Calculated properties

| Compound | Symmetry | System | Method | Remark | Result |
|---|---|---|---|---|---|
| electron-impact fragmentation of MoSF4 gas into the cation MoSF3⁺ and the atomic anion F⁻ | - | - | B2GP-PLYP-D3(BJ)//ωB97X-D3(BJ) | not checked against measurements | thermodynamic energy threshold E_thr at 0 K 9.47 eV |
| the 180° domain wall on (10-10) in wurtzite Al0.917Y0.083N | - | the zigzag inversion boundary IDB*, one random arrangement of 216 sites | HSE06 on r²SCAN+rVV10 geometries | not checked against measurements | domain wall energy 175 mJ/m²; mean E_b for domain wall motion by one step, wall kept flat 524 mJ/m² |
| cyclo[CH2CHCHCHCHCH]* → C6H6* + H* on W(110) | - | - | rev-vdW-DF2 | - | stretched C-H bond length in the TS geometry (bond breaking) 1.42 angstrom; imaginary frequency of the transition state (magnitude, rigid slab) 839 cm-1; net charge on the adsorbate at the saddle point (Bader partitioning) -1.14 e; ZPE correction to the forward barrier -0.10 eV |
| gas-phase ligand exchange Mo(N(CH3)2)4 + SiH2Cl2 → Mo(N(CH3)2)3Cl + SiH2ClN(CH3)2 | - | - | ωB97X-D3(BJ) | - | d(Mo-N) for the reacting bond of reactant 1 1.93 angstrom; Mayer bond order of the reacting Mo-N bond in the first reactant 0.96; Mo Hirshfeld charge (first reactant) 0.64 e; d(Si–Cl) of the reacting bond in the second reactant 2.04 angstrom; MBO of the reacting Si–Cl bond in reactant 2 1.18; q_Hirshfeld(Si) in reactant 2 0.35 e |
| t-HfO2 (101) slab in vacuum (P42/nmc, 5 cation layers) | - | Miller indices based on a 3.6 × 3.6 × 5.2 Å unit cell, each surface carrying 1 extra O in peroxide form per 45 Å² cell | r²SCAN+rVV10 | not checked against measurements | mean bond length in cation plane 1 from each surface, averaged over both sides 2.134 angstrom; mean bond length in cation plane 2 from each surface, averaged over both sides 2.152 angstrom; mean bond length in cation plane 3 from each surface, averaged over both sides 2.153 angstrom |
| gas-phase reaction BiH2(SMe) → BiH2 + SMe | - | - | r²SCAN-D4//PBE0-D3(BJ) | not checked against measurements | bond-breaking enthalpy at 298 K 201.0 kJ/mol |
| tetragonal Si2W | I4/mmm | C11b crystal, (110)[1-11] shear loading, hydrostatic confining pressure held at 8 GPa, other stresses relaxed, stress and strain exclude the hydrostatic preload | RPBE | - | shear stress (true) at 1.4% applied shear strain 2.79 GPa; shear stress (true) at 3.5% applied shear strain 6.89 GPa; shear stress (true) at 7% applied shear strain 13.3 GPa; shear stress (true) at 10.5% applied shear strain 18.7 GPa; shear stress (true) at 14% applied shear strain 23.2 GPa; shear stress (true) at 17.5% applied shear strain 26.6 GPa |
| the transition state of the gas-phase protolysis WCl5 + HN(CH3)2 → W(N(CH3)2)Cl4 + HCl | - | doublet path | ωB97X-D3(BJ) | - | imaginary-mode wavenumber (magnitude) 661 cm-1; sum of Hirshfeld charges on the atoms of the first reactant -0.13 e; sum of atomic spin populations over the first reactant 1.00 |